Compound; Space group; System; Theory; Remark; Result
K₅Cl₃Br₂; Immm; -; PBE; -; hole effective mass mh* harmonically averaged over directions 1.868 m_0
FeTi₂S₄(001); C2/m; film 15.0 angstroms in thickness; r²SCAN; doubtful: it includes the strain energy of another functional's geometry; γ_surf 1.76 J m-2
Hf₂TiS₆; C2/m; 2D sheet, 1L; LDA; -; ionization potential (IP) 6.28 eV
MnNi₃; -; (111)-oriented film, ~8 Å thick, outermost Ni replaced by Co; PBEsol; -; "spin polarization near EF -32.23 %; largest local magnetic moment (spin contribution) 3.195 Bohr magnetons"
CoPd(112̄0); P6̄m2; film 6.6 angstroms in thickness; PET-OMat-S (machine-learned potential); -; γ_surf 1.70 J m-2
Si₂CGe(112̄0); R3m; film 5.3 angstroms in thickness; MACE-MPA-0 (machine-learned potential); -; γ_surf 1.10 J m-2
Ti₃IrSi₄; Pm; substitutional Zn impurity at the Si site (site 1 of 4), 1 out of 16; PET-OMat-S (machine-learned potential); -; substitution energy E_sub 0.69 eV
yttrium dodecaboride (YB₁₂); Fm3̄m; (001) facet, film 7.5 angstroms in thickness; r²SCAN; doubtful: it includes the strain energy of another functional's geometry; γ_surf 3.99 J m-2